Ca2BiAs2 in P4/mbm
functional: r2SCAN+rVV10
lightness in the CIE L*a*b* color space: 74
colour parameter a*: 0.00
CIE 1976 b* coordinate: -4
C* (CIELAB color): 4

In3Pt3La in #176
functional: r²SCAN
lightness in the CIE L*a*b* color space: 77
colour parameter a*: 0.00
CIE 1976 b* coordinate: 8
C* (CIELAB color): 8

Au4AgHf in #12
functional: r²SCAN
lightness in the CIE L*a*b* color space: 72
colour parameter a*: 0.00
CIE 1976 b* coordinate: -4
C* (CIELAB color): 4

CoMgGe in #129
functional: r²SCAN
lightness in the CIE L*a*b* color space: 71
colour parameter a*: 0.00
CIE 1976 b* coordinate: 5
C* (CIELAB color): 5

Zr5Si2As in #140
functional: r²SCAN
lightness in the CIE L*a*b* color space: 74
colour parameter a*: 1
CIE 1976 b* coordinate: 0.00
C* (CIELAB color): 1

Cu4Sc3Si4 in #71
functional: r²SCAN
lightness in the CIE L*a*b* color space: 71
colour parameter a*: 4
CIE 1976 b* coordinate: 2
C* (CIELAB color): 5

Ga4CaSr2 in #71
functional: r²SCAN
lightness in the CIE L*a*b* color space: 75
colour parameter a*: 2
CIE 1976 b* coordinate: 7
C* (CIELAB color): 7

Cr4BeCuS8 in #216
functional: r²SCAN
lightness in the CIE L*a*b* color space: 65
colour parameter a*: -3
CIE 1976 b* coordinate: -2
C* (CIELAB color): 4

PdNb5Ta4 in #123
functional: r²SCAN
lightness in the CIE L*a*b* color space: 82
colour parameter a*: 1
CIE 1976 b* coordinate: 11
C* (CIELAB color): 11

Hf4ZnPN2 in P-6m2
functional: r²SCAN
lightness in the CIE L*a*b* color space: 78
colour parameter a*: 0.00
CIE 1976 b* coordinate: 4
C* (CIELAB color): 4

OsSc3C3 in #63
functional: r²SCAN
lightness in the CIE L*a*b* color space: 67
colour parameter a*: 1
CIE 1976 b* coordinate: -3
C* (CIELAB color): 4

Ru6Nb5Ta in #65
functional: r²SCAN
lightness in the CIE L*a*b* color space: 79
colour parameter a*: 1
CIE 1976 b* coordinate: -5
C* (CIELAB color): 5